Computed values

Crystal & Case & Functional & Remark & Ti Bader charge (ground state) [e] & Final-state Bader charge of Ti, including the core-hole charge [e] \\
\hline
pristine C54 TiSi$_2$(001) & surface Ti atom (bonded to 7 Si, and to F and N of the adsorbate; 0.1 Å above the adsorbate-free surface's top heavy atom) beside reacted NF3 (split into N (on Si and Ti), F (on Si) and 2 × F (on Ti)), surface coverage 0.64 nm⁻² & r2SCAN on r2SCAN+rVV10 geometries & the thin slab distorts; the surface is metastable, as it has a lower form; other products may be lower & 1.54 & 1.13 \\